Simulation summary

Pb3Hg3SeTe2S3 (Cm) by DFT (LDA) (remark: doubtful: it includes the strain energy of another functional's geometry) => energy of mixing from Pb3Hg3SeTe5 and Pb3Hg3SeS5 in the Cm structure 25.91 meV/atom